Calculated properties

HSE gives B on Al's site next to a vacancy of N in wurtzite AlN (P63mc) (charge +2, spin 1/2, about Cs symmetry) an integrated spin density summed over all Al sites of 0.69 electrons, an integrated spin density summed over all B sites of 0.04 electrons and an integrated spin density summed over all N sites of 0.27 electrons.

PBEsol on HSE06 geometries predicts that the Zn-Si pair (ZnAl–SiAl) in sapphire (Al2O3) (defect charge +1, electron spin 1/2, point symmetry ~C1) has an integrated spin density summed over all Al sites of 0.00 electrons, an integrated spin density summed over all O sites of 0.86 electrons, an integrated spin density summed over all Si sites of 0.00 electrons and an integrated spin density summed over all Zn sites of 0.14 electrons.